Simulation summary

Compound  Symmetry  Method  Result  measured
intermetallic LiCaPt2Cd  No. 59  r2SCAN  density 9.63 g/cm³; cohesive energy 3.93 eV/atom; states at Fermi level 0.30 per eV per atom  -
PbCoTe2O6  No. 4  r2SCAN+U  density 6.47 g/cm³  -
Eu2HfO5 (europium hafnium oxide)  No. 44  r2SCAN  density 8.24 g/cm³; energy above competing phases 40 meV/atom; cohesive energy 6.50 eV/atom  -
Ba3P14  P-3  r2SCAN+rVV10  density 3.03 g/cm³; energy above competing phases 89 meV/atom; cohesive energy 3.85 eV/atom  -
Cu3VS4 (copper vanadium sulfide)  No. 121  r2SCAN+rVV10  density 4.39 g/cm³; energy above competing phases 76 meV/atom; cohesive energy 4.33 eV/atom  Cu3VS4 (sulvanite, P-43m): density 3.86 g/cm³
ThHfO4 (thorium hafnium oxide)  No. 88  r2SCAN+rVV10  density 9.88 g/cm³; energy above competing phases 79 meV/atom; cohesive energy 8.06 eV/atom  -
Be5B2F16  No. 5  r2SCAN  density 2.41 g/cm³; energy above competing phases 14 meV/atom; cohesive energy 5.29 eV/atom  -
UPtSn  F-43m  r2SCAN+rVV10  density 12.54 g/cm³; energy above competing phases 12 meV/atom; cohesive energy 5.92 eV/atom  -
CuOHF  No. 7  r2SCAN  density 4.59 g/cm³; energy above competing phases 23 meV/atom; cohesive energy 3.77 eV/atom  -
MnO (manganese oxide)  No. 61  r2SCAN  density 4.38 g/cm³; energy above competing phases 35 meV/atom; cohesive energy 4.90 eV/atom  MnO (Fm-3m): density 5.39 g/cm³ (single crystal, 298 K), cohesive energy 219 kcal/mol (six-coordinate structure)
Ac4NiMn3O12 (actinium nickel manganese oxide)  No. 167  r2SCAN+U  density 8.88 g/cm³; energy above competing phases 1 meV/atom; states at Fermi level 0.07 per eV per atom  -
GdBO3  No. 2  r2SCAN  density 6.20 g/cm³; energy above competing phases 17 meV/atom; cohesive energy 7.04 eV/atom  -
Ag2F5 (silver fluoride)  No. 12  r2SCAN  density 4.55 g/cm³; energy above competing phases -5 meV/atom  -
PtSnBr4Cl2  P1  rev-vdW-DF2  density 5.00 g/cm³; energy above competing phases 37 meV/atom  -
FeSbO4  No. 13  r2SCAN+U  density 6.12 g/cm³; energy above competing phases 13 meV/atom  FeSbO4 (rutile, P42/mnm): density 6 g/cm³ (powder)
CsPaSe3 (cesium protactinium selenide)  No. 62  r2SCAN+rVV10  density 5.82 g/cm³; energy above competing phases 45 meV/atom; cohesive energy 4.74 eV/atom  -
CsH4IF4  No. 82  PBE  density 2.44 g/cm³; energy above competing phases 12 meV/atom; cohesive energy 3.15 eV/atom  -
intermetallic Sc2Mg3Ni2  No. 65  r2SCAN  density 3.47 g/cm³; energy above competing phases -8 meV/atom; cohesive energy 3.49 eV/atom; states at Fermi level 0.49 per eV per atom  -
TaOCl2  No. 12  r2SCAN  density 5.27 g/cm³; cohesive energy 5.46 eV/atom  -
YPaPt2  Pmmn  r2SCAN  density 13.22 g/cm³; cohesive energy 6.68 eV/atom; states at Fermi level 0.948 per eV per atom  -
RbSCN  No. 8  r2SCAN  density 2.13 g/cm³; cohesive energy 4.53 eV/atom  -
SrFe2O4 (strontium iron oxide)  No. 13  r2SCAN+U  density 4.72 g/cm³; energy above competing phases 72 meV/atom  -
K2PdTeO5  Cmcm  r2SCAN  density 4.95 g/cm³; energy above competing phases -5 meV/atom; cohesive energy 3.82 eV/atom  -
Re3P  I-42m  PBE  density 17.28 g/cm³; energy above competing phases 180 meV/atom; cohesive energy 6.80 eV/atom; states at Fermi level 0.79 per eV per atom  -
KOH·H2O  No. 8  r2SCAN+rVV10  density 2.00 g/cm³; energy above competing phases 6 meV/atom; cohesive energy 3.60 eV/atom  -
ilmenite-type MnNiO3  -  r2SCAN+U+rVV10  density 5.72 g/cm³; energy above competing phases -50 meV/atom  -
Au2MnIn  Fm-3m  r2SCAN  density 13.00 g/cm³; energy above competing phases 68 meV/atom; cohesive energy 3.37 eV/atom; states at Fermi level 0.36 per eV per atom  -
MnSr2SbO6  No. 139  r2SCAN  density 5.99 g/cm³; energy above competing phases 17 meV/atom; cohesive energy 5.11 eV/atom; states at Fermi level 0.09 per eV per atom  -
double perovskite ScKRb2F6  No. 225  r2SCAN+rVV10  density 3.41 g/cm³; energy above competing phases 11 meV/atom; cohesive energy 4.81 eV/atom  -
La3NbSb5 (lanthanum niobium antimonide)  No. 193  r2SCAN  density 7.35 g/cm³; cohesive energy 4.51 eV/atom; states at Fermi level 0.422 per eV per atom  -
NaMoO2 (sodium molybdenum oxide)  No. 2  r2SCAN+rVV10  density 5.99 g/cm³; energy above competing phases -11 meV/atom; cohesive energy 5.20 eV/atom  -
Rb2OsTaO6 (rubidium osmium tantalum oxide)  No. 225  r2SCAN  density 8.36 g/cm³; cohesive energy 5.55 eV/atom  -